Calculated properties

[r2SCAN+rVV10] a free-standing (100) film of 7 cation layers cut from polar orthorhombic (Pmn21) HfO2, indexed on a 3.4 × 5.1 × 3.8 Å cell, bare (remark: the same calculation in HSE06 missed its lab check; it may have no barrier to the lower form; only metastable; the k-mesh can miss a band edge): ionization energy from the bulk VBM averaged over both surfaces = 5.72 eV
[r2SCAN+rVV10] slab model of the monoclinic ZrO2 (-101) surface (P21/c, free-standing, 8 cation layers), zero adsorbate coverage (remark: not checked against measurements; the k-mesh can miss a band edge): two-surface average ionization energy (IE) = 6.73 eV, average electron affinity (EA) of the top and bottom surfaces = 2.38 eV, calculated electronic band gap (counting any surface states) = 4.3 eV
[one-shot HSE06 on r2SCAN+rVV10 orbitals and geometries] freestanding (001)-oriented Hf0.5Zr0.5O2 thin film 4 cation layers thick, cut from the ferroelectric orthorhombic Pca2_1 phase, polar axis along c, alternating Hf/Zr layers, substitution of 2 F for one O, 2 per face per 26 Å² cell, face polarity labels taken from the as-cut slab (remark: not checked against measurements; the film left that phase as it relaxed, and what it became depends on the search; the k-mesh can miss a band edge): ionisation energy E_I on the P+ side = 8.60 eV, ionisation potential at the negatively polarised face = 8.60 eV, electron affinity χ of the positively poled surface = 2.78 eV, electron affinity of the negative polar surface = 2.78 eV, calculated electronic band gap (counting any surface states) = 5.8 eV